{"formula": "polar orthorhombic hafnium dioxide", "sg": "Pca21, No. 29", "case": "scandium–silicon defect pair (Sc_Hf–Si_Hf), charge -2, spin 1/2, about C1 symmetry, nucleus: O with 3 Hf at 2.08 to 2.14 Å, 2.65 Å from the atom with the most spin", "xc": "DD-PBE0 on HSE06 geometries", "remark": "the electron may be partly the host's own", "¹⁷O hyperfine coupling (A_xx + A_yy + A_zz)/3 [MHz]": -45.5, "electron–nuclear dipolar coupling constant T for ¹⁷O (A∥ = A_iso + 2T) [MHz]": -4.65, "C_Q(¹⁷O) [MHz]": -1.32, "atomic spin population (Voronoi partitioning) [electrons]": 0.050}